DFT results

At the ωB97X-D3(BJ) level, gaseous Si(OtBu)3 (name: tris(tert-butoxo)silicon) shows a centre-to-ligand Si–O distance of 1.642 Å and an angle subtended at Si by two O atoms of 108 °.
At the B3LYP-D4/C-PCM level, the second intermediate in the aqueous cleavage of the Si-O bond of Si(OSiH3)(OH)2-OSiH3 (a cluster model of SiO2) by acetic acid (3 further explicit waters, etchant at 1 mol/L, associative path; at this point: adduct) shows a Si(central)–O(leaving) bond length of 1.861 Å.
According to B3LYP-D4/C-PCM, the first transition state in the aqueous cleavage of the Si-O bond of Si(OH)-O at a corner of the cube Si8O12, whose other corners bear H (a cluster model of SiO2) by OH⁻ (3 further explicit waters, etchant at 1 mol/L, associative path; at this point: Si-O forms and H transfer) has a Si(central)–O(leaving) bond length of 1.634 Å, an imaginary frequency magnitude of 198 1/cm, a forming Si–O bond distance of 2.437 Å and an entering group–reaction centre–leaving group angle of 79 °.
According to B3LYP-D4/C-PCM, the third intermediate in the aqueous cleavage of the Si-O bond of SiF3-OAs(OH)2 (a cluster model of arsenic-doped oxide) by HF with H3O⁺ (3 further explicit waters, etchant at 1 mol/L, its parts already together, associative path; at this point: adduct) has a Si(central)–O(leaving) bond length of 1.847 Å.